DFT results

formula & symmetry & theory & result \\
\hline
Sr$_{2}$MoO$_{5}$ & #1 & DFT (r2SCAN) & bulk modulus 58 GPa \\
V$_{2}$Co$_{3}$Ir$_{3}$ & #47 & DFT (r2SCAN) & elastic constant (C44) 210 GPa; elastic constant (C55) 182 GPa; elastic constant (C66) 230 GPa \\
Li$_{6}$Br$_{5}$Cl & #12 & DFT (r2SCAN) & electron density of states mass 0.39 m_e; effective density of conduction states at 300 K 6e+18 per cm³; distance to the next conduction band 0.47 eV; hole mass 1.7 m_e; hole density of states mass 5.6 m_e; effective density of valence states at 300 K 3.3e+20 per cm³ \\
CaMg$_{3}$Zn & #11 & DFT (r2SCAN) & plasma frequency 4.84 eV; rms Fermi velocity 6.82 ×10⁵ m/s; resistivity times mean free path 15.7 ×10⁻¹⁶ Ω m²; lowest plasma frequency 4.02 eV; highest plasma frequency 5.78 eV; resistivity times mean free path along best axis 11.7 ×10⁻¹⁶ Ω m² \\
CaBiVO$_{5}$ & #61 & DFT (r2SCAN) & mean electron effective mass 7.50 electron masses \\
Sr$_{2}$Cu$_{5}$Au$_{12}$ & #166 & DFT (r2SCAN) & states at the Fermi level per eV per atom of its element (Sr 4d) 0.28; states at the Fermi level per eV per atom of its element (Cu 3d) 0.087; states at the Fermi level per eV per atom of its element (Au 5d) 0.073 \\
NaAmSe$_{2}$ & #166 & r²SCAN+rVV10 & net magnetic moment 1.50 μB per atom \\
Ba$_{2}$In$_{2}$Sn$_{2}$As & #12 & DFT (r2SCAN) & resistivity times mean free path along worst axis 336 ×10⁻¹⁶ Ω m² \\
HfZrMoPt & F-43m & DFT (r2SCAN) & absorption of a small sphere in water (400 to 700 nm) 11 μm²/μm³; absorption of a small sphere in water (700 to 1350 nm) 3.7 μm²/μm³ \\
NaICl3 & C2/m & r²SCAN+rVV10 & energy above hull 36 meV/atom; cohesive energy 2.32 eV/atom; density 3.24 g/cm³; formation energy with spin-orbit coupling -1.018 eV/atom \\
Pd$_{2}$PtBi$_{4}$ & #166 & DFT (r2SCAN) & states at Fermi level with spin-orbit coupling 0.49 per eV per atom \\
Suzuki phase Na$_{6}$MnCl$_{8}$ & - & r²SCAN+U & mean electron effective mass 19.00 electron masses \\